crystal	space group	case	functional	E_form [eV/atom]	experiment
BaAu5	P6/mmm	-	DFT-r2SCAN	-0.49	-
Co3 Pd1 Te4	P-42m, #111	-	r2SCAN+rVV10	-0.05	-
Ce2 Ir3 Os1	R-3m, #166	-	DFT-r2SCAN	-0.66	-
Mo3OTe3	R-3	-	DFT-r2SCAN	-0.52	-
Ir3 P3 Pt5	I41md, #109	-	DFT-r2SCAN	-0.38	-
Cu1 Hf6 Li2 Sc2 Se8 Te8	P3m1, #156	spin-restricted	r2SCAN+rVV10	-1.26	-
Ca4 Ir1 O6	R-3c, #167	-	DFT-r2SCAN	-2.61	-
Ge3 Ir2 K2 Pt1	Cmcm, #63	-	DFT-r2SCAN	-0.40	-
BaAl4	I4/mmm	-	DFT-PBEsol	-0.25	formation enthalpy -28 kcal/mol (298 K)
Mo3 Na2 Te4	P-1, #2	-	r2SCAN+rVV10	-0.52	-
LaTaO4	Cmc21	-	DFT-HSE06	-3.35	-
BaFe4B4	P42/n	-	DFT-PBEsol	-0.20	-
Ge2 Mo1 O6	C2/c, #15	-	r2SCAN+U	-1.85	-
Au1 N1 Ni3	Pm-3m, #221	-	DFT-r2SCAN	-0.04	-
Ba1 Bi2 Ca5 O6 Si1 Sr1	Amm2, #38	-	DFT-r2SCAN	-2.61	-
HfTi3CN3	R3m	-	DFT-r2SCAN	-1.70	-
K2 S3 Sc6 Se6	P63/mcm, #193	-	DFT-r2SCAN	-1.98	-
O4 Pb2 Ti1	P42/mbc, #135	-	vdW-DF3-opt2	-2.10	-
Ba1 Hf2 S6 Sn1	Pmc21, #26	-	r2SCAN+rVV10	-1.72	-
Be2 P4 Si1 Sn1	Pmn21, #31	-	r2SCAN+rVV10	-0.36	-
La3GaO6	R-3	no spin	r2SCAN+rVV10	-3.26	-
Bi2 O6 Te1	P321, #150	-	DFT-r2SCAN	-1.26	-
O24 P12 W1	C2/m, #12	-	DFT-r2SCAN	-1.89	-
barium monogermanide (BaGe)	P212121, #19	-	DFT-r2SCAN	-0.67	-
potassium bismuthate (KBiO3)	R-3c, #167	-	DFT-r2SCAN	-1.23	-
Zn4Ta2O9	P-3c1	-	DFT-r2SCAN	-2.30	-
Co3 F12 Pb2 V1	R3, #146	-	DFT-HSE06	-2.54	-
Br4 Li2 Mg1	I4/mmm, #139	-	r2SCAN+rVV10	-1.69	-
Ca16 Cu31 Nd1 O64	P-1, #2	-	r2SCAN+U	-1.52	-
GaZr2NS2	P-3m1	-	DFT-r2SCAN	-1.41	-
Cd6 Mg14 Se35 Sn1 Zn14	Cm, #8	-	HSEsol	-1.02	-
Hf1 Mn1 Mo1 O7	P-3, #147	-	r2SCAN+U+rVV10	-2.41	-